## tetragonal Ti2NH in I4_1/amd
r2SCAN results
net magnetic moment: 0.00 μB/atom

## cubic NiCo2Si in F-43m
r2SCAN results
net magnetic moment: 0.89 μB/atom